Calculated properties

Within r2SCAN, orthorhombic ZrHfPbBaO6 (Pmmm, No. 47) is found to have a mean distance from Zr to its 6 nearest neighbours of 2.090 Å. monoclinic TiZrHfPb3O9 (Cm, No. 8) was studied in PBE, where its mean distance from Zr to its 6 nearest neighbours equals 2.121 Å and its mean distance from Hf to its 6 nearest neighbours equals 2.101 Å. triclinic ZrHfAg4Ba2O8 (P-1, No. 2) was studied in PBEsol, where its mean distance from Zr to its 6 nearest neighbours equals 2.135 Å. Within r2SCAN, Hf2ZrTiO8 (C222) is found to have a mean distance from Zr to its 6 nearest neighbours of 2.092 Å. Within PBEsol, orthorhombic TiZrSrBaO6 (Pmm2, No. 25) is found to have a mean distance from Zr to its 6 nearest neighbours of 2.068 Å. Within PBE, orthorhombic W2ZrHfO8 (C222, No. 21) is found to have a mean distance from Zr to its 6 nearest neighbours of 2.150 Å. monoclinic ZrHfSrBaO6 (P2/m, No. 10) was studied in PBE, where its mean distance from Zr to its 6 nearest neighbours equals 2.107 Å and its mean distance from Hf to its 6 nearest neighbours equals 2.099 Å. orthorhombic Ti2ZrHfO8 (C222, No. 21) was studied in PBEsol, where its mean distance from Zr to its 6 nearest neighbours equals 2.071 Å. monoclinic TiZrO4 (P2/c, No. 13) was studied in PBEsol, where its mean distance from Zr to its 6 nearest neighbours equals 2.077 Å. Mg2HfZrTi2O10 (Cm) was studied in r2SCAN, where its mean distance from Zr to its 6 nearest neighbours equals 2.089 Å and its mean distance from Hf to its 6 nearest neighbours equals 2.066 Å. Within r2SCAN, monoclinic ZrHfLaNaO6 (Cm, No. 8) is found to have a mean distance from Zr to its 6 nearest neighbours of 2.097 Å and a mean distance from Hf to its 6 nearest neighbours of 2.072 Å. orthorhombic Sn2ZrHfPb4O12 (Amm2, No. 38) was studied in PBEsol, where its mean distance from Zr to its 6 nearest neighbours equals 2.085 Å. monoclinic InZrC2 (P2/m, No. 10) was studied in PBEsol, where its mean distance from Zr to its 6 nearest neighbours equals 2.324 Å. Within r2SCAN, monoclinic ZrHfBa2S6 (P2_1/c, No. 14) is found to have a mean distance from Zr to its 6 nearest neighbours of 2.551 Å and a mean distance from Hf to its 6 nearest neighbours of 2.524 Å. Zr2Ti3MoN6 (Cm) was studied in PBEsol, where its mean distance from Zr to its 6 nearest neighbours equals 2.219 Å.